According to r2SCAN, monoclinic Ti5W (space group C2/m) has an avg. NN distance at the Ti site (8 neighbors) of 2.831 angstrom.
According to r2SCAN, monoclinic TiW2Ta (space group Pm) has an avg. NN distance at the Ti site (8 neighbors) of 2.783 angstrom.
At the r2SCAN level, monoclinic TiW2Ta2 (space group C2/m) shows an avg. NN distance at the Ti site (8 neighbors) of 2.811 angstrom.